Calculated properties

* NbTi3C4 (Pmmm, No. 47): SCAN N(E) within ~0.2 eV of E_F 0.226 states/eV per atom
* Nb3CoAl3Si2 (P-62m, No. 189): WC N(E) within ~0.2 eV of E_F 0.467 states/eV per atom